Calculated properties

MgMnGe2O6 (C2/c) was studied in PBE+U, where its a-axis length equals 9.850 Å, its length of lattice vector b equals 9.296 Å, its cell parameter along the c axis equals 5.262 Å and its β (conventional cell) equals 100.4 degrees.
Within r²SCAN, YSc2N3 (Immm) (+1% uniaxial strain along [100], other dimensions held) is found to have a calculated energy gap of 0.42 eV.
ScGaN2 (P4/mmm) (at 6 GPa) was studied in GGA-PBE, where its bulk elastic modulus equals 216 GPa.
Within GGA-PBE, CsTlAs2F12 (P-1) is found to have an average volume per atom of 17.8 Å³ per atom.